free-standing (0001) La2O3 slab (hexagonal, P-3m1) comprising 6 cation layers, Miller indices w.r.t. a = 3.9, b = 3.9, c = 6.1 Å, 2 by 2 supercell, clean, 1 V_O and 2 Sr_La per 53 Å², dopants in the outermost cation plane by LDA on r2SCAN+rVV10 geometries (remark: the same calculation in r2SCAN+rVV10 missed its lab check) -> energy of segregation from the centre of the film (negative if favourable) -0.283 eV per Sr
M-phase (P21/c) Hf0.5Zr0.5O2 (001) film with 6 layers of metal ions and vacuum on both sides, planes alternating Hf and Zr, 2×1 in-plane supercell, unpassivated, 1 Sr substituting Hf plus 1 O vacancy per 53 Å² surface cell, dopants in the second cation layer from the lower-vacuum-level face of the undoped film by one-shot HSE06 on r2SCAN+rVV10 orbitals and geometries (remark: the same calculation in r2SCAN+rVV10 missed its lab check; includes a lasting rearrangement of the host) -> energy of segregation from the centre of the film (negative if favourable) -0.919 eV per Sr